Computed values

| crystal | method | remark | forward barrier from the local minimum just before the transition state [eV] | reverse barrier from the local minimum just after the transition state [eV] |
|---|---|---|---|---|
| CH₂N* → HCN* + H* on NiSi(010) | non-spin-polarized r2SCAN+rVV10//rev-vdW-DF2 | the same calculation in rev-vdW-DF2 missed its lab check; these minima needn't be the lowest | 0.144 | 0.263 |
| reaction Ti(CH3CH(CH2)O)* → Ti* + CH3CH(CH2)O* on C54-TiSi2(131) | non-spin-polarized r2SCAN+rVV10//rev-vdW-DF2 | the same calculation in rev-vdW-DF2 missed its lab check; these minima needn't be the lowest | 0.509 | 0.419 |